DFT results

According to PBEsol, BaIr$_{2}$Ge$_{2}$ (I4/mmm) has a theoretical density of 10.85 g/cm³ and an electronic density of states at the Fermi level N(E$_{F}$) of 0.23 per eV per atom.